TiGe (No. 216); DFT-LDA (remark: without LO-TO splitting); highest zone-center phonon 260 cm-1